Ag<sub>2</sub>Cr<sub>2</sub>O<sub>7</sub> (P-1) by r2SCAN -> E<sub>g</sub> (r2SCAN, no SOC) 1.51 eV
Sr<sub>2</sub>PbF<sub>8</sub> (Cm) by r2SCAN -> E<sub>g</sub> (r2SCAN, no SOC) 3.04 eV
Sr<sub>2</sub>Ca<sub>2</sub>Bi<sub>2</sub>O (I4/mmm) by r2SCAN -> E<sub>g</sub> (r2SCAN, no SOC) 1.12 eV
CuScOSe (P4/nmm) by r2SCAN -> E<sub>g</sub> (r2SCAN, no SOC) 1.51 eV
BaAl<sub>2</sub>Ge<sub>2</sub>O<sub>8</sub> (P2<sub>1</sub>/c) by r2SCAN -> E<sub>g</sub> (r2SCAN, no SOC) 4.78 eV
In<sub>2</sub>Se<sub>3</sub> (I4<sub>1</sub>md) by r2SCAN -> E<sub>g</sub> (r2SCAN, no SOC) 1.82 eV; vs lab value: In2Se3 (phase not stated): band gap = 1.25 eV (298 K)
Ca2OClF (C2/m) by r2SCAN -> E<sub>g</sub> (r2SCAN, no SOC) 4.49 eV
Sr<sub>2</sub>CeThN<sub>4</sub> (P2/m) by r2SCAN -> E<sub>g</sub> (r2SCAN, no SOC) 1.22 eV
SrAg<sub>2</sub>GeSe<sub>2</sub>S<sub>2</sub> (C2) by r2SCAN -> E<sub>g</sub> (r2SCAN, no SOC) 0.62 eV
Ag2CdGeS4 (I-42m) by r2SCAN -> E<sub>g</sub> (r2SCAN, no SOC) 0.96 eV; vs lab value: Ag2CdGeS4 (orthorhombic): band gap = 2.32 eV
hexagonal Rb<sub>3</sub>Bi (P6<sub>3</sub>/mmc) by r2SCAN -> E<sub>g</sub> (r2SCAN, no SOC) 0.21 eV
LiSbO<sub>2</sub> (P2<sub>1</sub>/c) by r2SCAN -> E<sub>g</sub> (r2SCAN, no SOC) 3.50 eV
Rb<sub>2</sub>UZrO<sub>6</sub> (Fm-3m) by r2SCAN -> E<sub>g</sub> (r2SCAN, no SOC) 2.24 eV
Cs<sub>3</sub>InS<sub>3</sub> (C2/m) by r2SCAN -> E<sub>g</sub> (r2SCAN, no SOC) 2.95 eV
C<sub>6</sub>H<sub>5</sub>ClIN (P2<sub>1</sub>2<sub>1</sub>2<sub>1</sub>) by r2SCAN -> E<sub>g</sub> (r2SCAN, no SOC) 3.22 eV
Ba<sub>2</sub>Ni<sub>3</sub>O<sub>8</sub> (C2/m) by r2SCAN -> E<sub>g</sub> (r2SCAN, no SOC) 0.86 eV
Sr<sub>6</sub>N<sub>2</sub>Te<sub>3</sub> (I4/mmm) by r2SCAN -> E<sub>g</sub> (r2SCAN, no SOC) 1.09 eV
Tl<sub>2</sub>Pb(TeO<sub>3</sub>)<sub>2</sub> (R-3m) by r2SCAN -> E<sub>g</sub> (r2SCAN, no SOC) 2.50 eV
Li<sub>2</sub>CuBr<sub>3</sub> (Imm2) by r2SCAN -> E<sub>g</sub> (r2SCAN, no SOC) 2.50 eV
RaH<sub>2</sub>SiP<sub>4</sub>O<sub>14</sub> (P-1) by r2SCAN -> E<sub>g</sub> (r2SCAN, no SOC) 6.50 eV
LiLaCl<sub>4</sub> (I4<sub>1</sub>/a) by r2SCAN -> E<sub>g</sub> (r2SCAN, no SOC) 4.62 eV
Ba<sub>2</sub>La(CO<sub>3</sub>)<sub>3</sub>F (P2<sub>1</sub>/m) by r2SCAN -> E<sub>g</sub> (r2SCAN, no SOC) 4.81 eV
RbLiCu<sub>2</sub>Cl<sub>4</sub> (I222) by r2SCAN -> E<sub>g</sub> (r2SCAN, no SOC) 2.57 eV
K<sub>2</sub>Na<sub>4</sub>BiSb (P-6m2) by r2SCAN -> E<sub>g</sub> (r2SCAN, no SOC) 0.44 eV
Na2GeOS2 (Cmc21) by r2SCAN -> E<sub>g</sub> (r2SCAN, no SOC) 3.03 eV
Li<sub>4</sub>SBr<sub>2</sub> (P4<sub>1</sub>22) by r2SCAN -> E<sub>g</sub> (r2SCAN, no SOC) 3.67 eV
MgSiO<sub>3</sub> (Pbcn) by r2SCAN -> E<sub>g</sub> (r2SCAN, no SOC) 5.54 eV; vs lab value: MgSiO3 (enstatite, Pbca): band gap = 8.8 eV (300 K, normal-incidence specular reflectance)
RbNaPoCl<sub>6</sub> (P312) by r2SCAN -> E<sub>g</sub> (r2SCAN, no SOC) 4.07 eV
C<sub>7</sub>H<sub>13</sub>NO<sub>4</sub> (Pc) by r2SCAN -> E<sub>g</sub> (r2SCAN, no SOC) 5.48 eV
C<sub>13</sub>H<sub>16</sub>S<sub>5</sub> (P2<sub>1</sub>) by r2SCAN -> E<sub>g</sub> (r2SCAN, no SOC) 2.21 eV
C<sub>12</sub>H<sub>14</sub>O<sub>4</sub>S<sub>3</sub> (P-1) by r2SCAN -> E<sub>g</sub> (r2SCAN, no SOC) 2.76 eV
NaBi(CO3)2 (C2/c) by r2SCAN -> E<sub>g</sub> (r2SCAN, no SOC) 4.53 eV